DFT results

According to optB88-vdW, monoclinic BeMgCd2S2Se2 (space group Pm) has a hole effective mass (harmonic mean over directions) of 0.446 m₀.
At the r2SCAN level, rhombohedral Bi2BaLi4 (space group R-3m) shows a hole effective mass (harmonic mean over directions) of 0.260 m₀.
At the r2SCAN level, Ga6AsSb5 (space group Pmm2) (remark: doubtful: the gap is so narrow that the bands may be inverted) shows a hole effective mass (harmonic mean over directions) of 0.056 m₀.
According to LDA, monoclinic Ir2As2TeSe (space group P21) has a hole effective mass (harmonic mean over directions) of 0.392 m₀.